First-principles data

At the HSE06 level, a vacancy of O next to a vacancy of Zr in monoclinic ZrO2 [P21/c] (charge -1, spin 1/2, on the O site with 3 Zr at a mean 2.09 Å, about C1 symmetry, nucleus: O with 2 Zr at 1.93 to 2.00 Å, 2.82 Å from the atom with the most spin) (remark: this charge is never the stable one) shows a principal ¹⁷O hyperfine value (smallest in size) of -3.54 MHz, a principal ¹⁷O hyperfine value (middle in size) of -3.71 MHz, a principal ¹⁷O hyperfine value (largest in size) of -17.6 MHz and a core-polarization part of the isotropic ¹⁷O hyperfine coupling of 3.67 MHz.
At the HSE06 level, N_i in HfZrO4 (hafnium zirconium oxide) [Pc] (polar orthorhombic phase, Hf and Zr in alternate (001) planes, charge 0, spin 1/2, about C1 symmetry, nucleus: O with 2 Hf at 2.06 to 2.16 Å and 1 Zr at 2.11 Å, 2.59 Å from the atom with the most spin) shows a principal ¹⁷O hyperfine value (smallest in size) of -10.3 MHz, a principal ¹⁷O hyperfine value (middle in size) of -10.4 MHz, a principal ¹⁷O hyperfine value (largest in size) of -24.9 MHz and a core-polarization part of the isotropic ¹⁷O hyperfine coupling of 3.70 MHz.
According to HSE06, W_Hf in monoclinic HfO2 [P21/c] (charge -2, spin 1, about C1 symmetry, nucleus: O with 2 Hf at 2.00 to 2.09 Å and 1 W at 2.03 Å, 2.03 Å from the atom with the most spin) (remark: this charge is never the stable one) has a principal ¹⁷O hyperfine value (smallest in size) of -0.89 MHz, a principal ¹⁷O hyperfine value (middle in size) of 2.41 MHz, a principal ¹⁷O hyperfine value (largest in size) of 7.82 MHz and a core-polarization part of the isotropic ¹⁷O hyperfine coupling of 1.93 MHz.
At the HSE06 level, Cr on Si's site in alpha-quartz SiO2 [P3221] (charge -2, spin 2, about C2 symmetry, nucleus: O with 2 Si at 1.60 to 1.63 Å, 3.47 Å from the atom with the most spin, mean of 2 alike) shows a principal ¹⁷O hyperfine value (smallest in size) of 0.13 MHz, a principal ¹⁷O hyperfine value (middle in size) of 0.15 MHz, a principal ¹⁷O hyperfine value (largest in size) of -0.66 MHz and a core-polarization part of the isotropic ¹⁷O hyperfine coupling of 0.03 MHz.
According to HSE06, Va_Si in Si2N2O [Cmc21] (charge -1, spin 1/2, about C1 symmetry, nucleus: O with 2 Si at 1.63 Å, 2.59 Å from the atom with the most spin) (remark: this charge is never the stable one) has a principal ¹⁷O hyperfine value (smallest in size) of -1.39 MHz, a principal ¹⁷O hyperfine value (middle in size) of -1.45 MHz, a principal ¹⁷O hyperfine value (largest in size) of -26.1 MHz and a core-polarization part of the isotropic ¹⁷O hyperfine coupling of 6.54 MHz.
According to HSE06, Va_Ti in rutile (TiO2) (charge -1, spin 1/2, about C1 symmetry, nucleus: O with 1 O at 1.30 Å and 2 Ti at 2.14 to 2.37 Å, 1.3 Å from the atom with the most spin) (remark: this charge is never the stable one; the state is in doubt) has a principal ¹⁷O hyperfine value (smallest in size) of 27.7 MHz, a principal ¹⁷O hyperfine value (middle in size) of 33.4 MHz, a principal ¹⁷O hyperfine value (largest in size) of -176 MHz and a core-polarization part of the isotropic ¹⁷O hyperfine coupling of 57.0 MHz.
According to HSE06, N_O in InGaZnO4 (indium gallium zinc oxide) [P2/m] (Ga and Zn ordered in rows, charge +1, spin 1, on the O site with 2 Ga and 2 Zn at a mean 1.99 Å, about Cs symmetry, nucleus: O with 1 Zn at 1.97 Å and 3 In at 2.17 to 2.18 Å, 2.84 Å from the atom with the most spin, mean of 2 alike) (remark: this charge is never the stable one) has a principal ¹⁷O hyperfine value (smallest in size) of -2.48 MHz, a principal ¹⁷O hyperfine value (middle in size) of -2.96 MHz, a principal ¹⁷O hyperfine value (largest in size) of -22.7 MHz and a core-polarization part of the isotropic ¹⁷O hyperfine coupling of 5.72 MHz.
According to HSE06, vanadium replacing Zn in ZnO (zinc oxide) (charge +2, spin 1/2, about Cs symmetry, nucleus: O with 4 Zn at 1.95 to 1.99 Å, 3.79 Å from the atom with the most spin, mean of 2 alike) has a principal ¹⁷O hyperfine value (smallest in size) of -0.48 MHz, a principal ¹⁷O hyperfine value (middle in size) of -0.58 MHz, a principal ¹⁷O hyperfine value (largest in size) of -1.32 MHz and a core-polarization part of the isotropic ¹⁷O hyperfine coupling of 0.04 MHz.